formula, case, method, remark, result
otherwise H-terminated Si(001)-2×1, "band of the antisymmetric Ge-H stretch of GeH3 bonded to Ge (4 modes per cell) at the reacting site after the step Ge2H6(g) → GeH3* + GeH3* (at the two atoms of one dimer (bare Ge and bare Ge)), 2.4 nm² cell", r2SCAN+rVV10, the product may have lower forms, harmonic wavenumber of the band's lowest mode 2137 cm-1; harmonic wavenumber of the band's highest mode 2147 cm-1
amorphous SiO₂ surface model (OH coverage = 4.1 nm⁻²), "band of the Si-O stretch of OH bonded to Si (mixed with the motion of the slab's own bonds; symmetric Si-O stretch of OH bonded to Si; 4 modes per cell) at the reacting site before the step O-H* + HfCl4 → O-HfCl3* + HCl, 1.5 nm² cell", r2SCAN+rVV10, "such values missed their lab check in r2SCAN+rVV10; one small patch, and a learned potential made the glass", harmonic wavenumber of the band's lowest mode 931 cm-1; harmonic wavenumber of the band's highest mode 981 cm-1; harmonic wavenumber (as seen by a field normal to the surface) 970 cm-1; harmonic wavenumber (as seen by a field parallel to the surface) 950 cm-1